DFT results

When the reactant complex of the gas-phase reaction Hf(N(CH3)2)3Cp + C6H5OH → Hf(OC6H5)(N(CH3)2)2Cp + HN(CH3)2 (singlet; second reactant: a molecular model of a phenolic hydroxyl; surface modeled: an oxidised carbon mask, or a resist) is calculated with PW6B95-D3(BJ)//ωB97X-D3(BJ) (remark: not checked against measurements), the ΔH(298 K) relative to separated reactants is -41.6 kJ/mol. When the product complex of the gas-phase reaction WCl5 + Si(OCH3)(OSiH3)3 → W(OSi(OSiH3)3)Cl4 + CH3Cl (doublet; second reactant: a molecular model of a methoxy group; surface modeled: silica) is calculated with r2SCAN-D4//ωB97X-D3(BJ) (remark: not checked against measurements; strong spin-orbit coupling is left out), the ΔH(298 K) relative to separated reactants is -100.3 kJ/mol. When the gas-phase encounter complex of WF6 and Si(OSiH3)3 leading to WF5 and SiF(OSiH3)3 (doublet; second reactant: a molecular model of an E′ centre, which is a threefold Si with an unpaired electron; surface modeled: silica) is calculated with ωB97M-V//ωB97X-D3(BJ) (remark: not checked against measurements; strong spin-orbit coupling is left out), the ΔH(298 K) relative to separated reactants is -14.3 kJ/mol. When the product complex of the gas-phase reaction Si(OCH3)3(CH2CH2CH3) + Si(O)(OSiH3)3 → Si(OCH3)3(CH2CHCH3) + Si(OH)(OSiH3)3 (doublet; second reactant: a molecular model of a non-bridging oxygen, which is an Si-O radical; surface modeled: silica) is calculated with PBE0-D3(BJ)//ωB97X-D3(BJ) (remark: not checked against measurements), the ΔH(298 K) relative to separated reactants is -162.7 kJ/mol. When the reactant complex of the gas-phase oxidative addition Rh(EtCp) + NH3 → RhH(EtCp)(NH2) (S = 1) is calculated with r2SCAN-D4//ωB97X-D3(BJ) (remark: not checked against measurements), the ΔH(298 K) relative to separated reactants is -119.4 kJ/mol. When the product adduct in the gas-phase ligand-exchange reaction of SiCl4 with Al(C2H5)3 to give SiCl3CH2CH3 and Al(C2H5)2Cl (singlet state) is calculated with r2SCAN-D4//ωB97X-D3(BJ) (remark: not checked against measurements), the ΔH(298 K) relative to separated reactants is -149.3 kJ/mol. We ran r2SCAN-D4//ωB97X-D3(BJ) on the product complex of the gas-phase ligand exchange TiCpCl3 + BH3 → TiHCpCl2 + BH2Cl (singlet) (remark: not checked against measurements) and found that its ΔH(298 K) relative to separated reactants is -69.2 kJ/mol. We ran r2SCAN-D4//ωB97X-D3(BJ) on the exit-channel complex of the gas-phase Si(CH3)3(OCH3) + HOSiH2OSiH2OH → Si(CH3)3(OSiH2OSiH2OH) + CH3OH reaction (singlet; second reactant: a molecular model of a pair of neighbouring silanols; surface modeled: silica) (remark: not checked against measurements) and found that its ΔH(298 K) relative to separated reactants is -67.0 kJ/mol. When the product complex of the gas-phase protolysis Rh(acac)(cod) + HCl → Rh(cod)Cl + Hacac (singlet; Hacac: acetylacetone (enol), acac: acetylacetonate, cod: 1,5-cyclooctadiene) is calculated with PW6B95-D3(BJ)//ωB97X-D3(BJ) (remark: not checked against measurements), the ΔH(298 K) relative to separated reactants is -44.8 kJ/mol. We ran r2SCAN-D4//ωB97X-D3(BJ) on the product adduct in the gas-phase ligand-exchange reaction of BBr3 with AlH(CH3)2 to give BHBr2 and Al(CH3)2Br (singlet state) (remark: not checked against measurements) and found that its ΔH(298 K) relative to separated reactants is -160.8 kJ/mol. When the gas-phase encounter complex of CH3CH2OH and Si(NH2)4 leading to NH3 and Si(NH2)3(OCH2CH3) (singlet; second reactant: a molecular model of an amino group; surface modeled: silicon nitride) is calculated with r2SCAN-D4//ωB97X-D3(BJ) (remark: not checked against measurements), the ΔH(298 K) relative to separated reactants is -30.8 kJ/mol. We ran PBE0-D3(BJ)//ωB97X-D3(BJ) on the product adduct in the gas-phase ligand-exchange reaction of HfF4 with Al(CH3)2Cl to give HfClF3 and Al(CH3)2F (singlet state) (remark: not checked against measurements) and found that its ΔH(298 K) relative to separated reactants is -138.5 kJ/mol.